{"formula": "NiCrO(PO4)", "sg": "C2/c", "xc": "r²SCAN+U", "average volume per atom [Å³ per atom]": 10.7}
{"formula": "Ba3Mg2P4", "sg": "C2/m, No. 12", "xc": "r²SCAN+rVV10", "average volume per atom [Å³ per atom]": 27.2}
{"formula": "La4Ni3Ga", "sg": "Pmm2, No. 25", "xc": "DFT-r2SCAN", "average volume per atom [Å³ per atom]": 24.2}
{"formula": "Ti3TaZn2", "sg": "Pmmm", "xc": "DFT-r2SCAN", "average volume per atom [Å³ per atom]": 16.1}
{"formula": "BaPtAs2", "sg": "P2/m, No. 10", "xc": "r²SCAN+rVV10", "average volume per atom [Å³ per atom]": 25.0}
{"formula": "ordered Cd0.5Zn0.5S", "sg": "Pmc21, No. 26", "xc": "DFT-r2SCAN", "average volume per atom [Å³ per atom]": 22.3}
{"formula": "CsAgF2", "sg": "Cmcm", "xc": "DFT-r2SCAN", "average volume per atom [Å³ per atom]": 20.1}
{"formula": "K2Np2O7", "sg": "Imma, No. 74", "xc": "DFT-r2SCAN", "average volume per atom [Å³ per atom]": 16.5}